At the r2SCAN+rVV10 level, Na3BiCl6 (space group R-3) shows an electron DOS effective mass of 4.4 mₑ, an effective density of states for electrons at T = 300 K of 2.3e+20 cm⁻³, an energy offset of the second conduction band from the first of 0.11 eV, a mh of 4.5 mₑ, a valence-band density-of-states effective mass of 5.5 mₑ and an effective DOS Nv (T = 300 K) of 3.2e+20 cm⁻³.

According to DFT (r2SCAN), Sc3Rh7As4 (space group C2/m) has a bare conduction-electron plasma energy Ep of 2.68 eV, a lowest bare plasma energy over all polarisations of 2.00 eV, an energy of the lowest plasmon mode of 17.32 eV, a solar absorptance at zero transmittance of 45 %, a visible light transmittance of a 10 nm film of 21 % and a hyperbolic bandwidth of 0.00 eV.